- PtAgBi₆ in R-3, No. 148, Cd_{Ag}, 1 in 4: SevenNet-l3i5 (machine-learned potential) substitution energy -0.03 eV
- Sc₄InSe₆ in P2₁/m, No. 11, Zn_{In}, 1 in 4: r²SCAN (remark: doubtful: a label or description may not fit the structure that was computed) substitution energy 0.27 eV